First-principles data

At the r2SCAN level, YbMgGa (Pnma, No. 62) shows a V/N of 23.1 A^3/atom.
At the r2SCAN level, Sr$_3$MoO$_6$ (P2$_1$/c, No. 14) shows a density of 5.14 g/cm³, a formation energy ΔE$_{cp}$ relative to the most competing phases of 13 meV per atom and an atomization energy per atom of 5.67 eV/atom.